DFT results

gaseous BCl2(OPh), name: dichloro(phenoxy)borane; ωB97X-D3(BJ); net Hirshfeld charge on the B atom 0.21 e; Hirshfeld partial charge on each chlorine atom -0.08 e; Hirshfeld charge on the phenoxo ligand -0.05 e
gaseous BF3⁺, doublet, cation of: boron trifluoride; ωB97X-D3(BJ); net Hirshfeld charge on the B atom 0.63 e; lowest Hirshfeld partial charge on any F atom 0.00 e; maximum Hirshfeld partial charge among the F atoms 0.18 e; net Hirshfeld spin population at the B site 0.00; minimum Hirshfeld atomic spin population ρs(F) 0.00; max. Hirshfeld spin on any one F atom 0.50
gaseous BHBr2, name: dibromoborane; ωB97X-D3(BJ); net Hirshfeld charge on the B atom 0.11 e; net Hirshfeld charge on the H atom -0.04 e; Hirshfeld partial charge on each bromine atom -0.04 e
gaseous BBr3(PMe3)⁻, doublet, in loosely held pieces, anion of: tribromo(trimethylphosphine)boron; ωB97X-D3(BJ); net Hirshfeld charge on the B atom -0.13 e; lowest Hirshfeld partial charge on any Br atom -0.73 e; maximum Hirshfeld partial charge among the Br atoms -0.18 e; net Hirshfeld spin population at the B site 0.57; minimum Hirshfeld atomic spin population ρs(Br) 0.00; max. Hirshfeld spin on any one Br atom 0.11
gaseous BMe2(SiCl3)⁺, doublet, cation of: dimethyl(trichlorosilyl)borane; ωB97X-D3(BJ); net Hirshfeld charge on the B atom 0.29 e; Hirshfeld fragment charge per coordinated methyl group 0.12 e; Hirshfeld charge on the trichlorosilyl ligand 0.47 e; net Hirshfeld spin population at the B site 0.27; Hirshfeld ρs per Me ligand 0.09; Hirshfeld spin population on the trichlorosilyl ligand 0.54
gaseous BCl2(PH3), name: dichloro(phosphine)boron; ωB97X-D3(BJ); net Hirshfeld charge on the B atom -0.05 e; Hirshfeld partial charge on each chlorine atom -0.13 e; Hirshfeld (stockholder) charge on the phosphane ligand 0.30 e; net Hirshfeld spin population at the B site 0.43; per-atom Cl Hirshfeld spin population 0.11; spin population on the PH3 fragment from Hirshfeld analysis 0.36
gaseous BH2(OSiMe3)⁺, doublet, cation of: (trimethylsiloxy)borane; ωB97X-D3(BJ); net Hirshfeld charge on the B atom 0.28 e; q_Hirshfeld of each terminal H on the central B -0.03 e; Hirshfeld charge on the trimethylsiloxo ligand 0.78 e; net Hirshfeld spin population at the B site 0.01; Hirshfeld atomic spin population of each lone hydrogen atom on the central boron 0.01; Hirshfeld spin population on the trimethylsiloxo ligand 0.98
gaseous BCl(PH3)⁻, doublet, rearranged, anion of: chloro(phosphine)boron; ωB97X-D3(BJ); net Hirshfeld charge on the B atom -0.25 e; net Hirshfeld charge on the Cl atom -0.31 e; net Hirshfeld spin population at the B site 0.65; net Hirshfeld spin population at the Cl site 0.11